Computed values

* orthorhombic Hf0.5Zr0.5O2(100) film on an amorphous SiO2 substrate, Hf atom (bonded to 6 O at 2.10 to 2.34 Å and 1 Si at 2.83 Å; 1.9 Å from the defect's centre; 1.3 Å into the orthorhombic Hf0.5Zr0.5O2 from the interface) at an O vacancy (charge -1; spin moment 1 μB; 0.3 Å into the orthorhombic Hf0.5Zr0.5O2 from the interface) in a stack: PBEsol ΔSCF on HSE06 geometries (remark: atoms' shifts narrowly missed their lab check; one small model of the interface; the alloy is an ordered stand-in; the frozen core made Hf's shifts 21% too large in test molecules) initial-state part of the Hf 4f shift (relative to the mean line inside the orthorhombic Hf0.5Zr0.5O2 without the defect) -0.40 eV, final-state term of ΔEB(Hf 4f) relative to the mean EB inside defect-free orthorhombic Hf0.5Zr0.5O2 -0.50 eV
* amorphous HfO2 on amorphous SiO2, Hf atom (bonded to 5 O at 1.94 to 2.15 Å; 2.2 Å from the defect's centre; 0.8 Å into the amorphous HfO2 from the interface) at an O vacancy (charge +1; spin moment 1 μB; 2.7 Å into the amorphous HfO2 from the interface) in a stack: PBEsol ΔSCF on HSE06 geometries (remark: atoms' shifts narrowly missed their lab check; one small model of the interface; includes a wider rearrangement of the stack; the frozen core made Hf's shifts 21% too large in test molecules) initial-state component of the Hf 4f CLS vs. the same atom in the defect-free cell 0.33 eV